1. amorphous In-Zn-O with In:Zn = 2:1, H atom (neighbours In at 1.81 Å (which has 5 O), In at 1.91 Å (4 O); nearest O at 2.62 and 2.63 Å) at interstitial H (charge -1; as H on metal; nearest metals In at 1.8 Å, In at 1.9 Å, In at 3.0 Å, In at 3.4 Å and Zn at 3.7 Å): HSE06 on r²SCAN geometries (remark: such values missed their lab check, which had only other elements; a learned potential made the glass; usually not the lowest form at this charge; includes a lasting rearrangement of the glass) C_Q(²H) 0.061 MHz, asymmetry ηQ of the quadrupole coupling tensor 0.31
2. amorphous In-Zn-O with In:Zn = 1:5, H atom (neighbours Zn at 1.63 Å (which has 3 O), Zn at 1.68 Å (4 O); nearest O at 2.49 and 2.75 Å) at an O vacancy holding two H (charge 0; as two H on metals; the missing O was bonded to 4 Zn; nearest metals Zn at 1.9 Å, Zn at 1.9 Å, Zn at 2.3 Å, Zn at 2.4 Å and Zn at 3.1 Å): DFT (r2SCAN) (remark: such values missed their lab check, which had only other elements; a learned potential made the glass) C_Q(²H) 0.090 MHz, asymmetry ηQ of the quadrupole coupling tensor 0.09
3. amorphous oxide with a metal composition of In:Ga:Zn = 4:1:1, H atom (neighbours In at 1.78 Å (which has 4 O), In at 1.93 Å (4 O); nearest O at 2.32 and 2.37 Å; H at 2.16 Å) at an O vacancy holding two H (charge 0; as two H on metals; the missing O was bonded to 3 In; nearest metals In at 2.1 Å, In at 2.2 Å, In at 2.2 Å, In at 3.0 Å and In at 3.4 Å): HSE06 on r²SCAN geometries (remark: such values missed their lab check, which had only other elements; a learned potential made the glass) C_Q(²H) 0.079 MHz, asymmetry ηQ of the quadrupole coupling tensor 0.12
4. amorphous oxide with a metal composition of In:Ga:Zn = 2:1:1, H atom (neighbours Ga at 1.61 Å (which has 5 O); nearest O at 2.53 and 2.60 Å) at interstitial H (charge -1; as H on metal; nearest metals Ga at 1.6 Å, In at 2.6 Å, Ga at 2.7 Å, Zn at 2.7 Å and Ga at 2.8 Å): DFT (r2SCAN) (remark: such values missed their lab check, which had only other elements; a learned potential made the glass; usually not the lowest form at this charge) C_Q(²H) 0.058 MHz, asymmetry ηQ of the quadrupole coupling tensor 0.09
5. amorphous In-Ga-O with In:Ga = 1:2, H atom (neighbours Ga at 1.72 Å (which has 4 O), In at 2.01 Å (5 O); nearest O at 2.52 and 2.53 Å) at an O vacancy holding one H (charge +1; as H on metal; the missing O was bonded to 1 In and 2 Ga; nearest metals Ga at 1.9 Å, In at 2.3 Å, Ga at 2.5 Å, Ga at 2.8 Å and Ga at 3.5 Å): LAK on r²SCAN geometries (remark: such values missed their lab check, which had only other elements; a learned potential made the glass) C_Q(²H) 0.056 MHz, asymmetry ηQ of the quadrupole coupling tensor 0.22
6. amorphous oxide with a metal composition of In:Ga:Zn = 1:3:2, H atom (of a hydroxyl; nearest O at 1.003 and 1.63 Å; its O has Ga at 1.95 Å (which has 4 O), Zn at 2.00 Å (5 O), Zn at 2.22 Å (4 O)) at interstitial H (charge +1; as a hydroxyl; nearest metals Ga at 2.3 Å, Zn at 2.4 Å, Zn at 2.5 Å, Zn at 2.7 Å and Ga at 2.9 Å): DFT (r2SCAN) (remark: such values missed their lab check, which had only other elements; a learned potential made the glass; includes a lasting rearrangement of the glass) C_Q(²H) 0.188 MHz, asymmetry ηQ of the quadrupole coupling tensor 0.05
7. amorphous In-Ga-O with In:Ga = 3:1, H atom (neighbours In at 1.94 Å (which has 5 O), In at 2.21 Å (5 O); nearest O at 2.78 and 2.91 Å) at an O vacancy holding one H (charge +1; as H on metal; the missing O was bonded to 4 In; nearest metals In at 2.2 Å, In at 2.4 Å, In at 2.6 Å, In at 2.7 Å and Ga at 2.9 Å): HSE06 on r²SCAN geometries (remark: such values missed their lab check, which had only other elements; a learned potential made the glass) C_Q(²H) 0.038 MHz, asymmetry ηQ of the quadrupole coupling tensor 0.32
8. amorphous In-Zn-O with In:Zn = 1:3, H atom (neighbours Zn at 1.62 Å (which has 3 O), Zn at 1.66 Å (3 O); nearest O at 2.45 and 2.49 Å) at an O vacancy with one H 3.0 Å away (charge -1; as H on metal; the missing O was bonded to 1 In and 3 Zn; the metals nearest to the vacant site are Zn at 1.4 Å, Zn at 1.5 Å, In at 2.1 Å, Zn at 2.5 Å and Zn at 3.2 Å): DFT (r2SCAN) (remark: such values missed their lab check, which had only other elements; a learned potential made the glass; it may ionize in a larger cell; metals trap two of the electrons, and in HSE06 such forms are almost never as stable as charge +1; the sign means little, as η is near 1) C_Q(²H) 0.054 MHz, asymmetry ηQ of the quadrupole coupling tensor 0.96
9. amorphous In-Ga-Zn oxide (In:Ga:Zn = 1:1:4), H atom (of a hydroxyl; nearest O at 0.984 and 1.71 Å; its O has Zn at 2.07 Å (which has 5 O), In at 2.25 Å (4 O), In at 2.27 Å (6 O)) at an O vacancy holding two H (charge +2; as one H on metal and a hydroxyl; the missing O was bonded to 2 In and 2 Zn; nearest metals In at 1.9 Å, Zn at 2.1 Å, Zn at 2.2 Å, Ga at 3.1 Å and In at 3.2 Å): LAK on r²SCAN geometries (remark: such values missed their lab check, which had only other elements; a learned potential made the glass) C_Q(²H) 0.228 MHz, asymmetry ηQ of the quadrupole coupling tensor 0.06
10. amorphous In-Zn-O with In:Zn = 1:2, H atom (of a hydroxyl; nearest O at 0.974 and 1.98 Å; its O has Zn at 2.04 Å (which has 4 O), In at 2.16 Å (6 O), Zn at 2.20 Å (5 O)) at interstitial H (charge +1; as a hydroxyl; nearest metals Zn at 2.4 Å, Zn at 2.5 Å, Zn at 2.5 Å, In at 2.6 Å and Zn at 2.6 Å): DFT (r2SCAN) (remark: such values missed their lab check, which had only other elements; a learned potential made the glass) C_Q(²H) 0.270 MHz, asymmetry ηQ of the quadrupole coupling tensor 0.04
11. amorphous In-Ga-O with In:Ga = 2:1, H atom (neighbours Ga at 1.75 Å (which has 4 O), Ga at 1.77 Å (4 O); nearest O at 2.56 and 2.69 Å) at an O vacancy holding two H (charge +2; as one H on metal and a hydroxyl; the missing O was bonded to 1 In and 2 Ga; nearest metals Ga at 1.8 Å, Ga at 2.0 Å, In at 2.6 Å, In at 3.3 Å and In at 3.3 Å): HSE06 on r²SCAN geometries (remark: such values missed their lab check, which had only other elements; a learned potential made the glass; includes a lasting rearrangement of the glass) C_Q(²H) 0.076 MHz, asymmetry ηQ of the quadrupole coupling tensor 0.08
12. amorphous Ga-Zn-O with Ga:Zn = 5:1, H atom (neighbours Ga at 1.62 Å (which has 3 O), Ga at 2.13 Å (4 O); nearest O at 2.66 and 2.74 Å) at an O vacancy holding two H (charge 0; as two H on metals; the missing O was bonded to 3 Ga; nearest metals Ga at 1.8 Å, Ga at 2.1 Å, Ga at 2.2 Å, Ga at 3.1 Å and Zn at 3.4 Å): LAK on r²SCAN geometries (remark: such values missed their lab check, which had only other elements; a learned potential made the glass) C_Q(²H) 0.074 MHz, asymmetry ηQ of the quadrupole coupling tensor 0.16
13. amorphous oxide with a metal composition of In:Ga:Zn = 2:1:3, H atom (of a hydroxyl; nearest O at 0.975 and 2.00 Å; its O has In at 2.16 Å (which has 6 O), In at 2.20 Å (6 O), In at 2.36 Å (6 O)) at interstitial H (charge +1; as a hydroxyl; nearest metals In at 2.5 Å, Zn at 2.6 Å, In at 2.6 Å, Zn at 2.7 Å and Zn at 2.8 Å): HSE06 on r²SCAN geometries (remark: such values missed their lab check, which had only other elements; a learned potential made the glass) C_Q(²H) 0.268 MHz, asymmetry ηQ of the quadrupole coupling tensor 0.05
14. amorphous Ga-Zn-O with Ga:Zn = 1:5, H atom (neighbours Ga at 1.67 Å (which has 3 O), Zn at 1.93 Å (3 O), Zn at 2.12 Å (3 O); nearest O at 2.81 and 2.82 Å) at an O vacancy holding one H (charge +1; as H on metal; the missing O was bonded to 1 Ga and 2 Zn; nearest metals Ga at 1.7 Å, Zn at 1.9 Å, Zn at 2.1 Å, Ga at 3.2 Å and Zn at 3.2 Å): HSE06 on r²SCAN geometries (remark: such values missed their lab check, which had only other elements; a learned potential made the glass) C_Q(²H) 0.061 MHz, asymmetry ηQ of the quadrupole coupling tensor 0.40
15. non-crystalline In₂O₃, H atom (of a hydroxyl; nearest O at 0.971 and 2.04 Å; its O has In at 2.24 Å (which has 5 O), In at 2.33 Å (6 O), In at 2.34 Å (6 O)) at interstitial H (charge -1; as a hydroxyl; nearest metals In at 2.5 Å, In at 2.6 Å, In at 2.6 Å, In at 2.7 Å and In at 3.0 Å): LAK on r²SCAN geometries (remark: such values missed their lab check, which had only other elements; a learned potential made the glass; it may ionize in a larger cell; metals trap two of the electrons, and in HSE06 such forms are almost never as stable as charge +1; includes a lasting rearrangement of the glass) C_Q(²H) 0.283 MHz, asymmetry ηQ of the quadrupole coupling tensor 0.03
16. amorphous In-Zn-O with In:Zn = 5:1, H atom (neighbours In at 1.85 Å (which has 5 O), In at 1.88 Å (5 O); nearest O at 2.62 and 2.67 Å) at interstitial H (charge -1; as H on metal; nearest metals In at 1.9 Å, In at 1.9 Å, In at 3.1 Å, In at 3.3 Å and Zn at 3.4 Å): LAK on r²SCAN geometries (remark: such values missed their lab check, which had only other elements; a learned potential made the glass; usually not the lowest form at this charge) C_Q(²H) 0.069 MHz, asymmetry ηQ of the quadrupole coupling tensor 0.20
17. amorphous oxide with a metal composition of In:Ga:Zn = 5:1:3, H atom (neighbours Zn at 1.66 Å (which has 3 O), In at 2.03 Å (5 O), In at 2.20 Å (5 O); nearest O at 2.76 and 2.79 Å) at an O vacancy holding one H (charge +1; as H on metal; the missing O was bonded to 2 In and 2 Zn; nearest metals Zn at 1.8 Å, In at 2.2 Å, In at 2.2 Å, Zn at 2.9 Å and Zn at 3.5 Å): DFT (r2SCAN) (remark: such values missed their lab check, which had only other elements; a learned potential made the glass) C_Q(²H) 0.051 MHz, asymmetry ηQ of the quadrupole coupling tensor 0.66
18. amorphous Ga-Zn-O with Ga:Zn = 2:1, H atom (neighbours Zn at 1.64 Å (which has 3 O), Ga at 1.69 Å (4 O); nearest O at 2.31 and 2.52 Å) at an O vacancy holding one H (charge +1; as H on metal; the missing O was bonded to 2 Ga and 1 Zn; nearest metals Ga at 1.6 Å, Zn at 1.9 Å, Ga at 2.1 Å, Zn at 3.4 Å and Zn at 3.7 Å): DFT (r2SCAN) (remark: such values missed their lab check, which had only other elements; a learned potential made the glass) C_Q(²H) 0.065 MHz, asymmetry ηQ of the quadrupole coupling tensor 0.55
19. amorphous In-Ga-O with In:Ga = 1:1, H atom (neighbours Ga at 1.61 Å (which has 3 O), In at 2.26 Å (5 O); nearest O at 2.65 and 2.67 Å) at an O vacancy holding one H (charge +1; as H on metal; the missing O was bonded to 3 In and 1 Ga; nearest metals Ga at 1.9 Å, In at 2.3 Å, In at 2.6 Å, In at 2.7 Å and Ga at 3.6 Å): DFT (r2SCAN) (remark: such values missed their lab check, which had only other elements; a learned potential made the glass) C_Q(²H) 0.067 MHz, asymmetry ηQ of the quadrupole coupling tensor 0.16
20. amorphous Ga-Zn oxide (Ga:Zn = 1:2), H atom (of a hydroxyl; nearest O at 1.037 and 1.50 Å; its O has Ga at 1.88 Å (which has 4 O), Zn at 1.98 Å (4 O)) at interstitial H (charge +1; as a hydroxyl; nearest metals Ga at 2.3 Å, Zn at 2.4 Å, Ga at 2.4 Å, Ga at 2.6 Å and Zn at 2.7 Å): HSE06 on r²SCAN geometries (remark: such values missed their lab check, which had only other elements; a learned potential made the glass) C_Q(²H) 0.120 MHz, asymmetry ηQ of the quadrupole coupling tensor 0.17
21. amorphous In-Ga-Zn oxide (In:Ga:Zn = 1:4:1), H atom (of a hydroxyl; nearest O at 0.989 and 1.72 Å; its O has Ga at 1.91 Å (which has 4 O), Zn at 2.19 Å (4 O), In at 2.37 Å (6 O)) at interstitial H (charge +1; as a hydroxyl; nearest metals Ga at 2.3 Å, Zn at 2.3 Å, Ga at 2.4 Å, Ga at 2.5 Å and In at 2.8 Å): DFT (r2SCAN) (remark: such values missed their lab check, which had only other elements; a learned potential made the glass) C_Q(²H) 0.215 MHz, asymmetry ηQ of the quadrupole coupling tensor 0.04
22. amorphous oxide with a metal composition of In:Ga:Zn = 2:3:1, H atom (neighbours Ga at 1.63 Å (which has 4 O), In at 2.06 Å (5 O); nearest O at 2.39 and 2.68 Å) at an O vacancy with one H 2.9 Å away (charge -1; as H on metal; the missing O was bonded to 2 In and 2 Ga; the metals nearest to the vacant site are Zn at 0.9 Å, In at 2.2 Å, In at 2.4 Å, Ga at 2.6 Å and Zn at 3.4 Å): LAK on r²SCAN geometries (remark: such values missed their lab check, which had only other elements; a learned potential made the glass; metals trap two of the electrons, and in HSE06 such forms are almost never as stable as charge +1) C_Q(²H) 0.060 MHz, asymmetry ηQ of the quadrupole coupling tensor 0.40
23. amorphous In-Ga-O with In:Ga = 1:5, H atom (of a hydroxyl; nearest O at 0.995 and 1.57 Å; its O has Ga at 1.95 Å (which has 4 O), Ga at 2.24 Å (5 O), In at 2.24 Å (6 O)) at interstitial H (charge +1; as a hydroxyl; nearest metals Ga at 2.4 Å, Ga at 2.5 Å, Ga at 2.6 Å, In at 2.8 Å and Ga at 2.8 Å): DFT (r2SCAN) (remark: such values missed their lab check, which had only other elements; a learned potential made the glass) C_Q(²H) 0.194 MHz, asymmetry ηQ of the quadrupole coupling tensor 0.01
24. amorphous oxide with a metal composition of In:Ga:Zn = 3:1:2, H atom (neighbours Zn at 1.65 Å (which has 3 O), Zn at 1.87 Å (3 O); nearest O at 2.39 and 2.74 Å) at an O vacancy with one H 2.8 Å away (charge -1; as H on metal; the missing O was bonded to 2 In, 1 Ga and 1 Zn; the metals nearest to the vacant site are In at 1.5 Å, In at 2.1 Å, Zn at 2.2 Å, Ga at 2.2 Å and Ga at 3.4 Å): LAK on r²SCAN geometries (remark: such values missed their lab check, which had only other elements; a learned potential made the glass; metals trap two of the electrons, and in HSE06 such forms are almost never as stable as charge +1) C_Q(²H) 0.049 MHz, asymmetry ηQ of the quadrupole coupling tensor 0.48